DFT results

At the r2SCAN+rVV10 level, t-phase Hf0.5Zr0.5O2 (space group P42/nmc) with 6.25 cation% Sn (polar-phase (111) in-plane lattice, ε∥ = +2%, this phase in its lowest-energy epitaxial orientation, single quasirandom Hf15Zr15Sn2O64 supercell) (remark: the tetragonal cell is distorted, and is tetragonal only on average) shows an average Z*_Born(Sn) of 4.38 e, an average Z*_Born(Hf) of 5.22 e, an average Z*_Born(Zr) of 5.33 e and an average Z*_Born(O) of -2.61 e.